{"formula": "amorphous In-Zn-O with In:Zn = 1:3", "case": "O atom (neighbours Zn at 1.99 Å (which has 5 O), Zn at 2.04 Å (4 O), Zn at 2.08 Å (4 O), In at 2.19 Å (6 O)), no defects, quench #4, broadening = 1 eV, energy calibrated to expt. ZnO peak", "xc": "LAK with a full core hole on r2SCAN geometries", "remark": "such values missed their lab check; a learned potential made the glass", "onset of the O K-edge absorption (where the cross-section reaches 0.25 Mb) [eV]": 531.54, "centroid of the O K-edge absorption (over 528 to 548 eV) [eV]": 538.55, "peak energy of the O K-edge absorption (1st of 3 peaks) [eV]": 533.3, "peak energy of the O K-edge absorption (2nd of 3 peaks) [eV]": 536.9, "peak energy of the O K-edge absorption (3rd of 3 peaks) [eV]": 545.1}
{"formula": "amorphous In-Ga-Zn oxide (In:Ga:Zn = 4:1:1)", "case": "O atom (neighbours In at 2.09 Å (which has 4 O), Zn at 2.22 Å (5 O), In at 2.22 Å (5 O), In at 2.28 Å (6 O)), defect-free, quenched sample 4, 1 eV broadening, energy scale calibrated to ZnO's measured peak", "xc": "r2SCAN with a full core hole", "remark": "such values missed their lab check; a learned potential made the glass", "onset of the O K-edge absorption (where the cross-section reaches 0.25 Mb) [eV]": 531.66, "centroid of the O K-edge absorption (over 528 to 548 eV) [eV]": 537.75, "peak energy of the O K-edge absorption (1st of 2 peaks) [eV]": 533.8, "peak energy of the O K-edge absorption (2nd of 2 peaks) [eV]": 545.7}
{"formula": "amorphous oxide with a metal composition of In:Ga:Zn = 1:2:1", "case": "mean spectrum of 8 random O atoms, no defects, quench #3, broadening = 1 eV, energy calibrated to expt. ZnO peak", "xc": "r2SCAN with a full core hole", "remark": "such values missed their lab check; a learned potential made the glass", "onset of the O K-edge absorption (where the cross-section reaches 0.25 Mb) [eV]": 532.25, "centroid of the O K-edge absorption (over 528 to 548 eV) [eV]": 538.68, "peak energy of the O K-edge absorption (1st of 2 peaks) [eV]": 534.3, "peak energy of the O K-edge absorption (2nd of 2 peaks) [eV]": 538.1}
{"formula": "amorphous oxide with a metal composition of In:Ga:Zn = 5:1:3", "case": "O atom (neighbours In at 2.10 Å (which has 5 O), In at 2.11 Å (6 O), In at 2.15 Å (6 O)), no defects, quench #1, broadening = 1 eV, energy calibrated to expt. ZnO peak", "xc": "r2SCAN with half a core hole", "remark": "such values missed their lab check; a learned potential made the glass", "onset of the O K-edge absorption (where the cross-section reaches 0.25 Mb) [eV]": 531.03, "centroid of the O K-edge absorption (over 528 to 548 eV) [eV]": 538.27, "peak energy of the O K-edge absorption (1st of 5 peaks) [eV]": 532.8, "peak energy of the O K-edge absorption (2nd of 5 peaks) [eV]": 534.4, "peak energy of the O K-edge absorption (3rd of 5 peaks) [eV]": 537.3, "peak energy of the O K-edge absorption (4th of 5 peaks) [eV]": 544.2}
{"formula": "In2O3 in the amorphous state", "case": "O atom (neighbours In at 2.12 Å (which has 6 O), In at 2.12 Å (6 O), In at 2.13 Å (6 O)), no defects, quench #4, broadening = 1 eV, energy calibrated to expt. ZnO peak", "xc": "LAK with a full core hole on r2SCAN geometries", "remark": "such values missed their lab check; a learned potential made the glass", "onset of the O K-edge absorption (where the cross-section reaches 0.25 Mb) [eV]": 531.12, "centroid of the O K-edge absorption (over 528 to 548 eV) [eV]": 537.79, "peak energy of the O K-edge absorption (1st of 3 peaks) [eV]": 533.2, "peak energy of the O K-edge absorption (2nd of 3 peaks) [eV]": 536.1, "peak energy of the O K-edge absorption (3rd of 3 peaks) [eV]": 538.4}
{"formula": "amorphous InGaZnO4 of low density (5.24 g/cm³)", "case": "mean spectrum of 8 random O atoms, defect-free, quenched sample 1, 1 eV broadening, energy scale calibrated to ZnO's measured peak", "xc": "r2SCAN with a full core hole", "remark": "such values missed their lab check; a learned potential made the glass", "onset of the O K-edge absorption (where the cross-section reaches 0.25 Mb) [eV]": 531.82, "centroid of the O K-edge absorption (over 528 to 548 eV) [eV]": 538.57, "peak energy of the O K-edge absorption (the only peak) [eV]": 534.3}
{"formula": "amorphous oxide with a metal composition of In:Ga:Zn = 2:1:2", "case": "O atom (neighbours Ga at 1.88 Å (which has 5 O), Zn at 1.99 Å (4 O), In at 2.09 Å (5 O)), no defects, quench #1, broadening = 1 eV, energy calibrated to expt. ZnO peak", "xc": "LAK with a full core hole on r2SCAN geometries", "remark": "such values missed their lab check; a learned potential made the glass", "onset of the O K-edge absorption (where the cross-section reaches 0.25 Mb) [eV]": 531.57, "centroid of the O K-edge absorption (over 528 to 548 eV) [eV]": 538.37, "peak energy of the O K-edge absorption (1st of 3 peaks) [eV]": 533.8, "peak energy of the O K-edge absorption (2nd of 3 peaks) [eV]": 535.5, "peak energy of the O K-edge absorption (3rd of 3 peaks) [eV]": 542.9}
{"formula": "amorphous oxide with a metal composition of In:Ga:Zn = 1:3:2", "case": "O atom (neighbours Ga at 1.86 Å (which has 5 O), Ga at 1.87 Å (4 O), In at 2.18 Å (5 O)), no defects, quench #3, broadening = 1 eV, energy calibrated to expt. ZnO peak", "xc": "r2SCAN with half a core hole", "remark": "such values missed their lab check; a learned potential made the glass", "onset of the O K-edge absorption (where the cross-section reaches 0.25 Mb) [eV]": 531.84, "centroid of the O K-edge absorption (over 528 to 548 eV) [eV]": 539.01, "peak energy of the O K-edge absorption (1st of 4 peaks) [eV]": 535.8, "peak energy of the O K-edge absorption (2nd of 4 peaks) [eV]": 538.4, "peak energy of the O K-edge absorption (3rd of 4 peaks) [eV]": 541.5, "peak energy of the O K-edge absorption (4th of 4 peaks) [eV]": 546.7}
{"formula": "amorphous oxide with a metal composition of In:Ga:Zn = 4:2:3", "case": "O atom (neighbours Ga at 1.84 Å (which has 4 O), Ga at 1.84 Å (4 O), In at 2.20 Å (6 O)), no defects, quench #3, broadening = 1 eV, energy calibrated to expt. ZnO peak", "xc": "r2SCAN with half a core hole", "remark": "such values missed their lab check; a learned potential made the glass", "onset of the O K-edge absorption (where the cross-section reaches 0.25 Mb) [eV]": 532.83, "centroid of the O K-edge absorption (over 528 to 548 eV) [eV]": 538.87, "peak energy of the O K-edge absorption (1st of 3 peaks) [eV]": 535.6, "peak energy of the O K-edge absorption (2nd of 3 peaks) [eV]": 537.6, "peak energy of the O K-edge absorption (3rd of 3 peaks) [eV]": 545.3}
{"formula": "Ga2O3 in the amorphous state", "case": "O atom (neighbours Ga at 1.82 Å (which has 4 O), Ga at 1.87 Å (5 O), Ga at 1.94 Å (5 O); 3.14 Å from the defect) at an O vacancy (charge +2; the missing O was bonded to 3 Ga; nearest metals Ga at 1.8 Å, Ga at 2.2 Å, Ga at 2.4 Å, Ga at 2.4 Å and Ga at 3.2 Å), 1 eV broadening, energies calibrated against the measured ZnO peak", "xc": "r2SCAN with a full core hole", "remark": "such values missed their lab check; a learned potential made the glass; includes a lasting rearrangement of the glass", "onset of the O K-edge absorption (where the cross-section reaches 0.25 Mb) [eV]": 532.82, "centroid of the O K-edge absorption (over 528 to 548 eV) [eV]": 539.10, "peak energy of the O K-edge absorption (1st of 2 peaks) [eV]": 534.9, "peak energy of the O K-edge absorption (2nd of 2 peaks) [eV]": 543.2}
{"formula": "amorphous In-Ga-O with In:Ga = 1:1", "case": "O atom (neighbours Ga at 1.86 Å (which has 4 O), In at 2.12 Å (5 O), In at 2.24 Å (6 O), In at 2.59 Å (6 O)), no defects, quench #2, broadening = 1 eV, energy calibrated to expt. ZnO peak", "xc": "r2SCAN with half a core hole", "remark": "such values missed their lab check; a learned potential made the glass", "onset of the O K-edge absorption (where the cross-section reaches 0.25 Mb) [eV]": 531.88, "centroid of the O K-edge absorption (over 528 to 548 eV) [eV]": 538.69, "peak energy of the O K-edge absorption (1st of 3 peaks) [eV]": 533.3, "peak energy of the O K-edge absorption (2nd of 3 peaks) [eV]": 537.4, "peak energy of the O K-edge absorption (3rd of 3 peaks) [eV]": 545.8}
{"formula": "amorphous oxide with a metal composition of In:Ga:Zn = 2:2:1", "case": "O atom (of a hydroxyl; neighbours Zn at 2.00 Å (which has 4 O), In at 2.18 Å (6 O); H at 0.976 Å; 0.98 Å from the defect) at interstitial H (charge +1; as a hydroxyl; nearest metals Zn at 2.4 Å, Zn at 2.4 Å, In at 2.7 Å, In at 3.4 Å and Ga at 3.5 Å), 1 eV broadening, energies calibrated against the measured ZnO peak", "xc": "r2SCAN with a full core hole", "remark": "such values missed their lab check; a learned potential made the glass", "onset of the O K-edge absorption (where the cross-section reaches 0.25 Mb) [eV]": 533.15, "centroid of the O K-edge absorption (over 528 to 548 eV) [eV]": 538.98, "peak energy of the O K-edge absorption (1st of 3 peaks) [eV]": 535.6, "peak energy of the O K-edge absorption (2nd of 3 peaks) [eV]": 538.1, "peak energy of the O K-edge absorption (3rd of 3 peaks) [eV]": 542.1}
{"formula": "amorphous In-Zn-O with In:Zn = 1:1", "case": "O atom (neighbours Zn at 1.93 Å (which has 4 O), Zn at 1.97 Å (3 O), In at 2.18 Å (5 O), In at 2.34 Å (5 O); 2.77 Å from the defect) at an O vacancy (charge 0; the missing O was bonded to 2 In and 1 Zn; nearest metals Zn at 1.7 Å, In at 1.7 Å, In at 2.1 Å, In at 3.2 Å and In at 3.4 Å), 1 eV broadening, energies calibrated against the measured ZnO peak", "xc": "LAK with a full core hole on r2SCAN geometries", "remark": "such values missed their lab check; a learned potential made the glass", "onset of the O K-edge absorption (where the cross-section reaches 0.25 Mb) [eV]": 531.52, "centroid of the O K-edge absorption (over 528 to 548 eV) [eV]": 538.43, "peak energy of the O K-edge absorption (1st of 4 peaks) [eV]": 533.2, "peak energy of the O K-edge absorption (2nd of 4 peaks) [eV]": 535.2, "peak energy of the O K-edge absorption (3rd of 4 peaks) [eV]": 537.6, "peak energy of the O K-edge absorption (4th of 4 peaks) [eV]": 543.4}
{"formula": "amorphous oxide with a metal composition of In:Ga:Zn = 3:1:2", "case": "O atom (neighbours Ga at 1.83 Å (which has 4 O), Ga at 2.02 Å (4 O), Zn at 2.12 Å (4 O), In at 2.14 Å (5 O); 1.69 Å from the defect) at an O vacancy (charge +2; the missing O was bonded to 1 In, 1 Ga and 2 Zn; nearest metals Ga at 1.9 Å, In at 2.4 Å, Zn at 2.4 Å, Zn at 2.9 Å and Zn at 3.0 Å), 1 eV broadening, energies calibrated against the measured ZnO peak", "xc": "r2SCAN with half a core hole", "remark": "such values missed their lab check; a learned potential made the glass; includes a lasting rearrangement of the glass", "onset of the O K-edge absorption (where the cross-section reaches 0.25 Mb) [eV]": 532.66, "centroid of the O K-edge absorption (over 528 to 548 eV) [eV]": 539.29, "peak energy of the O K-edge absorption (1st of 3 peaks) [eV]": 535.9, "peak energy of the O K-edge absorption (2nd of 3 peaks) [eV]": 540.9, "peak energy of the O K-edge absorption (3rd of 3 peaks) [eV]": 546.9}
{"formula": "amorphous oxide with a metal composition of In:Ga:Zn = 10:1:1", "case": "O atom (neighbours In at 2.06 Å (which has 5 O), In at 2.08 Å (6 O), In at 2.18 Å (5 O)), no defects, quench #3, broadening = 1 eV, energy calibrated to expt. ZnO peak", "xc": "r2SCAN with a full core hole", "remark": "such values missed their lab check; a learned potential made the glass", "onset of the O K-edge absorption (where the cross-section reaches 0.25 Mb) [eV]": 531.19, "centroid of the O K-edge absorption (over 528 to 548 eV) [eV]": 538.24, "peak energy of the O K-edge absorption (1st of 4 peaks) [eV]": 533.0, "peak energy of the O K-edge absorption (2nd of 4 peaks) [eV]": 535.9, "peak energy of the O K-edge absorption (3rd of 4 peaks) [eV]": 542.3, "peak energy of the O K-edge absorption (4th of 4 peaks) [eV]": 544.6}
{"formula": "amorphous oxide with a metal composition of In:Ga:Zn = 2:1:1", "case": "O atom (neighbours Zn at 2.00 Å (which has 4 O), Zn at 2.05 Å (4 O), In at 2.06 Å (5 O), Zn at 2.11 Å (4 O)), no defects, quench #3, broadening = 1 eV, energy calibrated to expt. ZnO peak", "xc": "r2SCAN with a full core hole", "remark": "such values missed their lab check; a learned potential made the glass", "onset of the O K-edge absorption (where the cross-section reaches 0.25 Mb) [eV]": 531.35, "centroid of the O K-edge absorption (over 528 to 548 eV) [eV]": 538.21, "peak energy of the O K-edge absorption (the only peak) [eV]": 535.1}
{"formula": "amorphous oxide with a metal composition of In:Ga:Zn = 1:3:6", "case": "O atom (neighbours Ga at 1.86 Å (which has 4 O), Ga at 1.98 Å (4 O), Zn at 2.06 Å (4 O), Zn at 2.08 Å (4 O); 3.01 Å from the defect) at an O vacancy (charge 0; the missing O was bonded to 2 Ga and 1 Zn; nearest metals Ga at 1.3 Å, Ga at 1.7 Å, Zn at 2.3 Å, Ga at 3.1 Å and Zn at 3.1 Å), 1 eV broadening, energies calibrated against the measured ZnO peak", "xc": "LAK with a full core hole on r2SCAN geometries", "remark": "such values missed their lab check; a learned potential made the glass", "onset of the O K-edge absorption (where the cross-section reaches 0.25 Mb) [eV]": 532.95, "centroid of the O K-edge absorption (over 528 to 548 eV) [eV]": 538.52, "peak energy of the O K-edge absorption (1st of 2 peaks) [eV]": 534.5, "peak energy of the O K-edge absorption (2nd of 2 peaks) [eV]": 538.3}
{"formula": "amorphous In-Ga-O with In:Ga = 3:1", "case": "O atom (neighbours In at 2.15 Å (which has 5 O), In at 2.16 Å (5 O), In at 2.30 Å (6 O), In at 2.33 Å (6 O); 1.95 Å from the defect) at an O vacancy (charge +2; the missing O was bonded to 4 In; nearest metals In at 2.0 Å, In at 2.2 Å, In at 2.3 Å, In at 3.0 Å and Ga at 3.2 Å), 1 eV broadening, energies calibrated against the measured ZnO peak", "xc": "LAK with a full core hole on r2SCAN geometries", "remark": "such values missed their lab check; a learned potential made the glass", "onset of the O K-edge absorption (where the cross-section reaches 0.25 Mb) [eV]": 530.98, "centroid of the O K-edge absorption (over 528 to 548 eV) [eV]": 538.27, "peak energy of the O K-edge absorption (1st of 3 peaks) [eV]": 532.5, "peak energy of the O K-edge absorption (2nd of 3 peaks) [eV]": 539.6, "peak energy of the O K-edge absorption (3rd of 3 peaks) [eV]": 546.7}
{"formula": "amorphous oxide with a metal composition of In:Ga:Zn = 5:1:6", "case": "O atom (neighbours Ga at 1.82 Å (which has 4 O), Zn at 1.90 Å (4 O), Zn at 1.95 Å (5 O)), no defects, quench #2, broadening = 1 eV, energy calibrated to expt. ZnO peak", "xc": "r2SCAN with half a core hole", "remark": "such values missed their lab check; a learned potential made the glass", "onset of the O K-edge absorption (where the cross-section reaches 0.25 Mb) [eV]": 532.12, "centroid of the O K-edge absorption (over 528 to 548 eV) [eV]": 539.01, "peak energy of the O K-edge absorption (1st of 2 peaks) [eV]": 534.5, "peak energy of the O K-edge absorption (2nd of 2 peaks) [eV]": 538.4}
{"formula": "amorphous In-Ga-Zn oxide (In:Ga:Zn = 1:1:4)", "case": "O atom (neighbours Ga at 1.82 Å (which has 4 O), Zn at 1.92 Å (4 O), In at 2.19 Å (6 O)), defect-free, quenched sample 2, 1 eV broadening, energy scale calibrated to ZnO's measured peak", "xc": "r2SCAN with half a core hole", "remark": "such values missed their lab check; a learned potential made the glass", "onset of the O K-edge absorption (where the cross-section reaches 0.25 Mb) [eV]": 531.81, "centroid of the O K-edge absorption (over 528 to 548 eV) [eV]": 538.59, "peak energy of the O K-edge absorption (1st of 3 peaks) [eV]": 534.4, "peak energy of the O K-edge absorption (2nd of 3 peaks) [eV]": 536.6, "peak energy of the O K-edge absorption (3rd of 3 peaks) [eV]": 538.6}
{"formula": "amorphous oxide with a metal composition of In:Ga:Zn = 3:1:1", "case": "O atom (neighbours Zn at 1.99 Å (which has 4 O), In at 2.14 Å (6 O), In at 2.23 Å (6 O), In at 2.35 Å (6 O)), no defects, quench #2, broadening = 1 eV, energy calibrated to expt. ZnO peak", "xc": "LAK with a full core hole on r2SCAN geometries", "remark": "such values missed their lab check; a learned potential made the glass", "onset of the O K-edge absorption (where the cross-section reaches 0.25 Mb) [eV]": 531.74, "centroid of the O K-edge absorption (over 528 to 548 eV) [eV]": 538.21, "peak energy of the O K-edge absorption (1st of 3 peaks) [eV]": 533.4, "peak energy of the O K-edge absorption (2nd of 3 peaks) [eV]": 537.2, "peak energy of the O K-edge absorption (3rd of 3 peaks) [eV]": 539.8}